{"compound": "PuHIBr", "space_group": "R3m", "method": "r2SCAN+rVV10", "enthalpy of formation [eV atom⁻¹]": -1.38}
{"compound": "RhBa₆I₃Br₂", "space_group": "C2/m", "method": "r2SCAN+rVV10", "enthalpy of formation [eV atom⁻¹]": -1.50}